Simulation summary

We ran HSE06 on r2SCAN geometries on a Ga atom (neighbours O at 1.85, 1.92, 1.94, 2.05 and 2.08 Å; nearest metal Ga at 2.79 Å; 5.01 Å from the defect) at an O vacancy holding one H (charge 0; as H on metal; the missing O was bonded to 4 Zn; nearest metals Zn at 1.5 Å, Zn at 1.6 Å, Zn at 1.8 Å, Zn at 2.4 Å and Zn at 3.5 Å) in a-GaZnO (Ga:Zn = 1:2) (remark: not checked against measurements; a learned potential made the glass; this method's Ga and In couplings were 30 to 70% too small in two measured radicals; the isotropic part lacks core polarization; this form is never the stable one in HSE06) and found that its isotropic ⁶⁹Ga hyperfine coupling is 28.2 MHz, its principal ⁶⁹Ga hyperfine value (smallest in size) is 26.0 MHz, its principal ⁶⁹Ga hyperfine value (middle in size) is 26.5 MHz and its principal ⁶⁹Ga hyperfine value (largest in size) is 32.2 MHz.

We ran r2SCAN on r2SCAN+rVV10 geometries on intact adsorbed tricarbonyl(1,3-cyclohexadiene)ruthenium on amorphous Al2O3 surface with OH at an areal density of 7.2 nm⁻² (adsorbed at an areal density of 0.90/nm²) (remark: one small patch, and a learned potential made the glass; the surface is metastable, as it has a lower form) and found that its shift of the vacuum level by the adsorbate (relative to the adsorbate-free surface) is -0.45 eV.

We ran LAK on r2SCAN geometries on a Zn atom (neighbours O at 1.97, 2.00 and 2.03 Å; H at 1.62 Å; nearest metal Zn at 2.70 Å; 1.62 Å from the defect) at an O vacancy holding one H (charge -1; as H on metal; the missing O was bonded to 2 In and 2 Zn; nearest metals Zn at 2.1 Å, Zn at 2.2 Å, In at 2.5 Å, In at 2.5 Å and In at 3.2 Å) in amorphous In-Zn oxide (In:Zn = 2:1) (remark: such values missed their lab check; a learned potential made the glass; the structure isn't a minimum in HSE06; it may ionize in a larger cell; metals trap two of the electrons, and in HSE06 such forms are almost never as stable as charge +1; includes a lasting rearrangement of the glass) and found that its quadrupole coupling C_Q of ⁶⁷Zn is -18.8 MHz and its field-gradient asymmetry η is 0.60.

We ran DD-PBE0 on HSE06 geometries on a nearest-neighbor V_{Y}–N_{O} pair in cubic yttrium sesquioxide (charge +1, spin 1/2, on the Y site with 6 O at a mean 2.28 Å, about C1 symmetry, nucleus: Y with 6 O at 2.21 to 2.43 Å and 1 N at 2.87 Å, 2.87 Å from the atom with the most spin) and found that its net spin on the atom (in its Voronoi cell) is 0.006 electrons.

When a nearest-neighbor Cu_{i}–S_{O} pair in monoclinic hafnium(IV) oxide (#14) (charge +2, spin 1/2, on the O site with 3 Hf at a mean 2.08 Å, about C1 symmetry, nucleus: O with 3 Hf at 2.08 to 2.10 Å, 4.67 Å from the atom with the most spin) is calculated with HSE06, the isotropic ¹⁷O hyperfine coupling a is -5.28 MHz, the axial ¹⁷O hyperfine coupling b (A∥ = a + 2b) is -2.17 MHz, the quadrupole coupling eQVzz/h of ¹⁷O is -1.25 MHz, the field-gradient asymmetry η is 0.66, the net spin on the atom (in its Voronoi cell) is 0.013 electrons and the net s spin on the atom (in its PAW sphere) is 0.001 electrons.

When a shorted FeCAP made of (111)-oriented Pca21 HfO2 and Ru(0001) electrodes (6 cation planes thick, hcp Ru strained to fit the film, abrupt single-domain model, polarization counted from cubic fluorite, with 1/2 O added for each outermost cation at its top interface) is calculated with PBEsol on r2SCAN+rVV10 geometries (remark: not checked against measurements), the difference between the polarities in the two interfaces' mean electron barrier (polarized up minus down) is 0.00 eV and the energy difference between the polarities (polarized up minus down) is -0.50 J/m².

When H adsorbed on clean GaN(10-10), coverage 8.1 nm⁻² (surface area of 0.99 nm² per cell) is calculated with r2SCAN+rVV10, the mean Bader charge (added H bonded to 1 Ga) is -0.41 e and the mean H-Ga bond length (added H bonded to 1 Ga) is 1.558 Å.

We ran r2SCAN on HSE06 geometries on Pd_{Zn} in zinc monoxide (charge +1, spin 3/2, about C3v symmetry, nucleus: Zn with 4 O at 1.95 to 2.02 Å, 3.24 Å from the atom with the most spin, mean of 3 alike) and found that its quadrupole coupling eQVzz/h of ⁶⁷Zn is 12.4 MHz and its net spin on the atom (in its Voronoi cell) is 0.005 electrons.

We ran rev-vdW-DF2 on COOH adsorbed on Ru(0001) precovered with 2.9 CH2CHCH2 per nm² (1.02 nm² cell) (remark: this method missed its lab check on clean surfaces) and found that its formation energy (against H2O(g), CH4(g) and H2(g)) is 0.96 eV and its change in adsorption energy from the clean surface (positive if weaker) is -0.05 eV.

When a Ga atom (bonded to 5 O at 1.83 to 2.28 Å) in amorphous In-Ga oxide (In:Ga = 1:2) (defect-free, quenched sample 6) is calculated with HSE06 on r2SCAN geometries (remark: such values missed their lab check; a learned potential made the glass), the quadrupole coupling C_Q of ⁷¹Ga is 16.5 MHz.

We ran r2SCAN+rVV10 on a T-phase (P4mm) PbTiO3 (001) layer between two grounded Fe (001) contacts (17-cation-plane film with TiO2 terminations, bcc Fe matched to the film in-plane lattice, sharp interfaces, single domain, planes counted along the polarization direction) (remark: not checked against measurements) and found that its mean cation Bader charge in cation plane 1 is 2.20 e, its mean cation Bader charge in cation plane 2 is 1.43 e, its mean cation Bader charge in cation plane 3 is 2.29 e, its mean cation Bader charge in cation plane 4 is 1.43 e, its mean cation Bader charge in cation plane 5 is 2.29 e and its mean cation Bader charge in cation plane 6 is 1.43 e.

When a nearest-neighbor V_{Ga}–Hf_{Ga} pair in beta-gallium sesquioxide (#12) (4-fold O-coordinated Ga site (mean distance 1.84 Å) and 4-fold O-coordinated Ga site (mean distance 1.84 Å), total magnetic moment 2 μB for q = 0 and 1 μB for q = -1) is calculated with r²SCAN (remark: it has rearranged away from the named sites; one charge is never the lowest (negative U); such energies were too low in their lab check), the vertical emission energy if radiative (electron capture at charge 0) is 1.16 eV.

We ran RPBE//rev-vdW-DF2 on Si3H8 adsorbate on delta-Ni2Si(100) indexed with b < a < c, Ni termination, precovered with PF3 at 2.9 nm⁻² (in-plane cell area 1.05 nm²) (remark: the same calculation in rev-vdW-DF2 missed its lab check on clean surfaces; the layer rearranges into a higher form than its reference, and a lower one may exist; an adsorbate has partly split; it may split as it lands) and found that its adsorption energy (negative if bound) is -1.20 eV and its change in adsorption energy from the clean surface (positive if weaker) is 1.02 eV.

We ran r2SCAN with HSE06 band edges on Mg on Bi's site in Aurivillius-phase SrBi2Ta2O9 (Cmc21) (with the pure elements as reservoirs) (remark: not checked against measurements) and found that its formation energy with Fermi level in mid gap is -1.85 eV and its most stable charge with Fermi level in mid gap is -1 e.

When H interstitial in 3:1:2 (In:Al:Zn) amorphous In-Al-Zn oxide (model 6 (154 atoms/cell)) is calculated with HSE06 (relaxed in HSE06) (remark: a learned potential made the glass; not checked against measurements; the RPA puts such levels lower in energy), the transition level below conduction band (+1/-1, between each charge's most stable site, counting only the hydride at -1) is -0.81 eV and the transition level below conduction band (+1/-1, between each charge's most stable site) is -0.45 eV.

We ran collision-limit rate theory on ωB97M-V//ωB97X-D3(BJ) on the gas-phase ligand-exchange reaction HfH2Cl2 + BH3 → HfH3Cl + BH2Cl (remark: not checked against measurements; no saddle was found, and the real rate may be far lower; the pair may be trapped as a complex) and found that its log10 of an upper bound on the reaction probability per collision (100 °C, high-pressure limit) is -16.2, its log10 of an upper bound on the reaction probability per collision (200 °C, high-pressure limit) is -12.7, its log10 of an upper bound on the reaction probability per collision (300 °C, high-pressure limit) is -10.4 and its log10 of an upper bound on the reaction probability per collision (400 °C, high-pressure limit) is -8.8.

When the post-reaction complex of the ligand exchange MoO2(C2H5)Br + Zn(C2H5)2 → MoO2(C2H5)2 + Zn(C2H5)Br in the gas phase (S = 0) is calculated with r2SCAN-D4//ωB97X-D3(BJ) (ωB97X-V for some structures) (remark: not checked against measurements), the enthalpy at 298 K relative to the separated reactants is -107.7 kJ/mol.

We ran r²SCAN on an O atom (bonded to 2 Ga and 1 Zn; 3.19 Å from the defect) at interstitial H (charge +1; as a hydroxyl; nearest metals Ga at 2.4 Å, Ga at 2.5 Å, Ga at 2.6 Å, Zn at 2.9 Å and Zn at 3.1 Å) in amorphous Ga-Zn oxide (Ga:Zn = 1:1) (remark: such values missed their lab check; a learned potential made the glass; includes a lasting rearrangement of the glass; the sign means little, as η is near 1) and found that its quadrupole coupling C_Q of ¹⁷O is 4.30 MHz and its field-gradient asymmetry η is 0.99.

We ran GGA-PBEsol on the band of the Si-O stretch of OH bonded to Si (the higher in wavenumber of 2 such; one mode per cell) at the reacting site before the step O-H* + MoO2Cl2 → O-MoO2Cl* + HCl on fully OH-covered Si-face 4H-SiC(0001) surface (one OH on each surface Si) (in-plane cell area of 1.0 nm²) (remark: not checked against measurements; an idealized termination; rough, from few k-points) and found that its infrared intensity (per cell, summed over both in-plane directions) is 32 km/mol.

We ran optB88-vdW//rev-vdW-DF2 on loss of CH3 from adsorbed AlH(CH3)2, giving AlH(CH3)* and CH3*, on Al-terminated Al3Ti(110) already carrying 3.6 N(CH3)2 per nm² (in-plane cell area 1.4 nm²) (remark: the same calculation in rev-vdW-DF2 missed its lab check on clean surfaces' barriers; the saddle has no imaginary mode on a rigid slab; the layer rearranges into a higher form than its reference, and a lower one may exist; it binds differently on the clean surface; the clean surface's value is doubtful) and found that its energy of the transition state less that on the clean surface, both relative to the gas is 0.33 eV.

We ran r²SCAN on the O atom (of those within 4 Å) whose 1s level changes most at an O vacancy holding one H (charge +1) in amorphous phase of In-Ga-Zn-O with 2:1:2 cation stoichiometry (remark: such values missed their lab check; a learned potential made the glass; some sites include a lasting rearrangement of the glass) and found that its size of the quadrupole coupling C_Q of ¹⁷O (mean over 21 sites) is 3.41 MHz, its size of the quadrupole coupling C_Q of ¹⁷O (lowest of 21 sites) is 1.54 MHz, its size of the quadrupole coupling C_Q of ¹⁷O (highest of 21 sites) is 5.92 MHz and its scatter (1σ) of the size of the quadrupole coupling C_Q of ¹⁷O (over 21 sites) is 1.25 MHz.

When the band of the O-H stretch of weakly hydrogen-bonded OH bonded to Hf and Si (one mode per cell) at the reacting site after the step O-HfI3* + H2S → O-HfI2(SH)* + HI (earlier: HfI4 binds at O-H and loses I as HI) on α-cristobalite SiO2(101) with 4.9 single silanols per nm² (1.6 nm² cell) is calculated with GGA-PBEsol (remark: not checked against measurements; the product may have lower forms), the infrared intensity (per cell, field normal to the surface) is 1.5 km/mol.

We ran r2SCAN+rVV10//rev-vdW-DF2 on SiH4 adsorbed on the Mo(110) surface precovered with 6.2 × 10^14 I atoms/cm² (in-plane cell area 1.12 nm²) (remark: the same calculation in rev-vdW-DF2 missed its lab check on clean surfaces; the layer rearranges into a higher form than its reference, and a lower one may exist; it may split as it lands) and found that its adsorption energy (negative if bound) is -0.50 eV.

When H interstitial in amorphous SnO2 (mean value over samples) is calculated with r²SCAN (remark: a learned potential made the glass; the activation energy is too high, to judge by measurements on In-Ga-Zn oxides), the long-range migration barrier from the deepest site (charge +1) is 1.31 eV.